DFT results

Calculations on Ca3V2O3S4 (space group P6_3) with DFT-r2SCAN yield an absolute value of the nuclear quadrupole coupling constant of oxygen of 1.34 MHz and a highest zero-field quadrupole resonance frequency of the O nuclei of 0.375 MHz.
Calculations on farringtonite-type MgCo2(PO4)2 with r²SCAN+U yield an absolute value of the nuclear quadrupole coupling constant of cobalt of 68.1 MHz, a highest zero-field quadrupole resonance frequency of the Co nuclei of 14.4 MHz, an EFG Vzz (P) of -1.05 ×10²¹ V/m² and an electric field gradient asymmetry η at the phosphorus nucleus of 0.58.
Calculations on NaV(NH3)O3 (space group P6_3) with DFT-r2SCAN yield an absolute value of the nuclear quadrupole coupling constant of hydrogen of 0.201 MHz and a highest zero-field quadrupole resonance frequency of the H nuclei of 0.154 MHz.
Calculations on NH4CaBr3 (space group P21) with r²SCAN+rVV10 yield an absolute value of the nuclear quadrupole coupling constant of nitrogen of 0.108 MHz and a highest zero-field quadrupole resonance frequency of the N nuclei of 0.091 MHz.
With DFT-r2SCAN, we obtain for Sc4Ru2PdGa (space group R-3m) an absolute value of the nuclear quadrupole coupling constant of palladium of 5.20 MHz, a highest zero-field quadrupole resonance frequency of the Pd nuclei of 1.56 MHz, an EFG Vzz (Ga) of -0.31 ×10²¹ V/m², an electric field gradient asymmetry η at the gallium nucleus of 0.00, an absolute value of the nuclear quadrupole coupling constant of gallium of 1.29 MHz and a highest zero-field quadrupole resonance frequency of the Ga nuclei of 0.645 MHz.
Calculations on LaCuF6 (space group R-3m) with DFT-r2SCAN yield an absolute value of the nuclear quadrupole coupling constant of copper of 0.741 MHz, a highest zero-field quadrupole resonance frequency of the Cu nuclei of 0.370 MHz, an EFG Vzz (F) of 11.8 ×10²¹ V/m² and an electric field gradient asymmetry η at the fluorine nucleus of 0.70.
Calculations on HfMoSn4 (space group I4/mcm) with DFT-r2SCAN yield an absolute value of the nuclear quadrupole coupling constant of molybdenum of 1.47 MHz, a highest zero-field quadrupole resonance frequency of the Mo nuclei of 0.442 MHz, an EFG Vzz (Sn) of -18.0 ×10²¹ V/m² and an electric field gradient asymmetry η at the tin nucleus of 0.35.
With DFT-r2SCAN, we obtain for AuGeS (space group Amm2) an absolute value of the nuclear quadrupole coupling constant of sulfur of 12.4 MHz and a highest zero-field quadrupole resonance frequency of the S nuclei of 6.42 MHz.
With r²SCAN+rVV10, we obtain for C16H30N4O2S2 (space group P-1) an absolute value of the nuclear quadrupole coupling constant of sulfur of 33.4 MHz and a highest zero-field quadrupole resonance frequency of the S nuclei of 19.2 MHz.
With r²SCAN+rVV10, we obtain for NaLiPaTe3 (space group Cmcm) an absolute value of the nuclear quadrupole coupling constant of lithium of 0.021 MHz and a highest zero-field quadrupole resonance frequency of the Li nuclei of 0.011 MHz.
Calculations on Co2NiPt8 (space group C2/m) with DFT-r2SCAN yield an absolute value of the nuclear quadrupole coupling constant of nickel of 16.0 MHz and a highest zero-field quadrupole resonance frequency of the Ni nuclei of 8.80 MHz.
With DFT-r2SCAN, we obtain for Er(OH)3 (erbium hydroxide) (space group P6_3/m) an absolute value of the nuclear quadrupole coupling constant of hydrogen of 0.311 MHz and a highest zero-field quadrupole resonance frequency of the H nuclei of 0.234 MHz.
With DFT-r2SCAN, we obtain for BaSr2CdO4 (space group Cmcm) an absolute value of the nuclear quadrupole coupling constant of strontium of 30.9 MHz, a highest zero-field quadrupole resonance frequency of the Sr nuclei of 5.14 MHz, an EFG Vzz (Cd) of -2.19 ×10²¹ V/m² and an electric field gradient asymmetry η at the cadmium nucleus of 0.97.
With DFT-r2SCAN, we obtain for K2AuOH (space group P2_1/m) an absolute value of the nuclear quadrupole coupling constant of hydrogen of 0.300 MHz and a highest zero-field quadrupole resonance frequency of the H nuclei of 0.225 MHz.
With DFT-r2SCAN, we obtain for Sc2MgHfP4 (space group P2/m) an absolute value of the nuclear quadrupole coupling constant of hafnium of 391 MHz and a highest zero-field quadrupole resonance frequency of the Hf nuclei of 82.1 MHz.
Calculations on SrNi2GeN (space group Cmcm) with DFT-r2SCAN yield an absolute value of the nuclear quadrupole coupling constant of nickel of 6.55 MHz, a highest zero-field quadrupole resonance frequency of the Ni nuclei of 3.39 MHz, an EFG Vzz (Ge) of 5.77 ×10²¹ V/m², an electric field gradient asymmetry η at the germanium nucleus of 0.01, an absolute value of the nuclear quadrupole coupling constant of germanium of 27.3 MHz and a highest zero-field quadrupole resonance frequency of the Ge nuclei of 4.56 MHz.
Calculations on Li2Cu2HfTe4 (space group C2/m) with r²SCAN+rVV10 yield an absolute value of the nuclear quadrupole coupling constant of copper of 3.94 MHz, a highest zero-field quadrupole resonance frequency of the Cu nuclei of 2.23 MHz, an EFG Vzz (Hf) of -8.68 ×10²¹ V/m², an electric field gradient asymmetry η at the hafnium nucleus of 0.12, an absolute value of the nuclear quadrupole coupling constant of hafnium of 707 MHz and a highest zero-field quadrupole resonance frequency of the Hf nuclei of 151 MHz.
With DFT-r2SCAN, we obtain for Ta4NiAs (space group I422) an absolute value of the nuclear quadrupole coupling constant of nickel of 18.2 MHz, a highest zero-field quadrupole resonance frequency of the Ni nuclei of 9.08 MHz, an EFG Vzz (As) of 6.08 ×10²¹ V/m², an electric field gradient asymmetry η at the arsenic nucleus of 0.00, an absolute value of the nuclear quadrupole coupling constant of arsenic of 45.7 MHz and a highest zero-field quadrupole resonance frequency of the As nuclei of 22.9 MHz.
Calculations on Ba2Ag4Zn3In (space group P-4m2) with DFT-r2SCAN yield an absolute value of the nuclear quadrupole coupling constant of indium of 87.2 MHz and a highest zero-field quadrupole resonance frequency of the In nuclei of 14.5 MHz.
With DFT-r2SCAN, we obtain for Sr2PdZnAl6 (space group R-3) an absolute value of the nuclear quadrupole coupling constant of palladium of 14.0 MHz, a highest zero-field quadrupole resonance frequency of the Pd nuclei of 4.19 MHz, an EFG Vzz (Zn) of -1.35 ×10²¹ V/m², an electric field gradient asymmetry η at the zinc nucleus of 0.00, an absolute value of the nuclear quadrupole coupling constant of zinc of 4.00 MHz and a highest zero-field quadrupole resonance frequency of the Zn nuclei of 1.20 MHz.
Calculations on ZnSbF5 (space group P2_1/c) with DFT-r2SCAN yield an absolute value of the nuclear quadrupole coupling constant of antimony of 322 MHz and a highest zero-field quadrupole resonance frequency of the Sb nuclei of 96.6 MHz.
With r²SCAN+rVV10, we obtain for SrCaBiI (space group R-3m) an absolute value of the nuclear quadrupole coupling constant of calcium of 0.747 MHz, a highest zero-field quadrupole resonance frequency of the Ca nuclei of 0.160 MHz, an EFG Vzz (Bi) of 5.16 ×10²¹ V/m², an electric field gradient asymmetry η at the bismuth nucleus of 0.00, an absolute value of the nuclear quadrupole coupling constant of bismuth of 52.7 MHz and a highest zero-field quadrupole resonance frequency of the Bi nuclei of 8.78 MHz.
With DFT-r2SCAN, we obtain for Zr5ZnSb2 (space group I4/mcm) an absolute value of the nuclear quadrupole coupling constant of antimony of 159 MHz and a highest zero-field quadrupole resonance frequency of the Sb nuclei of 42.6 MHz.
With r²SCAN+rVV10, we obtain for ZnIn2SnSb4 (space group I-42m) an absolute value of the nuclear quadrupole coupling constant of antimony of 244 MHz and a highest zero-field quadrupole resonance frequency of the Sb nuclei of 69.8 MHz.
Calculations on KSrAsCl6 (space group P312) with r²SCAN+rVV10 yield an absolute value of the nuclear quadrupole coupling constant of strontium of 27.1 MHz, a highest zero-field quadrupole resonance frequency of the Sr nuclei of 4.51 MHz, an EFG Vzz (As) of 0.031 ×10²¹ V/m², an electric field gradient asymmetry η at the arsenic nucleus of 0.00, an absolute value of the nuclear quadrupole coupling constant of arsenic of 0.234 MHz and a highest zero-field quadrupole resonance frequency of the As nuclei of 0.117 MHz.
Calculations on Sr2Pd3CuGe4 (space group P-4m2) with DFT-r2SCAN yield an absolute value of the nuclear quadrupole coupling constant of copper of 3.61 MHz and a highest zero-field quadrupole resonance frequency of the Cu nuclei of 1.80 MHz.
Calculations on Ba2LaGaTe5 (space group Cmc21) with r²SCAN+rVV10 yield an absolute value of the nuclear quadrupole coupling constant of gallium of 17.1 MHz and a highest zero-field quadrupole resonance frequency of the Ga nuclei of 8.55 MHz.
With r²SCAN+U, we obtain for Na2CoGeO4 (space group Pmn2_1) an absolute value of the nuclear quadrupole coupling constant of cobalt of 29.4 MHz, a highest zero-field quadrupole resonance frequency of the Co nuclei of 5.67 MHz, an EFG Vzz (Ge) of -1.69 ×10²¹ V/m², an electric field gradient asymmetry η at the germanium nucleus of 0.75, an absolute value of the nuclear quadrupole coupling constant of germanium of 8.03 MHz and a highest zero-field quadrupole resonance frequency of the Ge nuclei of 1.27 MHz.
With r²SCAN+U, we obtain for Na2ZnMn2O6 (space group C2/m) an absolute value of the nuclear quadrupole coupling constant of zinc of 11.6 MHz, a highest zero-field quadrupole resonance frequency of the Zn nuclei of 3.26 MHz, an EFG Vzz (Mn) of 1.20 ×10²¹ V/m², an electric field gradient asymmetry η at the manganese nucleus of 0.48, an absolute value of the nuclear quadrupole coupling constant of manganese of 9.55 MHz and a highest zero-field quadrupole resonance frequency of the Mn nuclei of 2.75 MHz.
Calculations on NaMn2Mo2O10H3 (space group C2/m) with r²SCAN+U yield an absolute value of the nuclear quadrupole coupling constant of manganese of 21.4 MHz, a highest zero-field quadrupole resonance frequency of the Mn nuclei of 6.03 MHz, an EFG Vzz (Mo) of -3.48 ×10²¹ V/m², an electric field gradient asymmetry η at the molybdenum nucleus of 0.65, an absolute value of the nuclear quadrupole coupling constant of molybdenum of 1.85 MHz and a highest zero-field quadrupole resonance frequency of the Mo nuclei of 0.519 MHz.
With DFT-r2SCAN, we obtain for Sr2MnIr3Ge4 (space group P-4m2) an absolute value of the nuclear quadrupole coupling constant of manganese of 25.3 MHz and a highest zero-field quadrupole resonance frequency of the Mn nuclei of 7.60 MHz.
With r²SCAN+rVV10, we obtain for C9H18ClNO2 (space group P2_1) an absolute value of the nuclear quadrupole coupling constant of chlorine of 5.60 MHz and a highest zero-field quadrupole resonance frequency of the Cl nuclei of 2.80 MHz.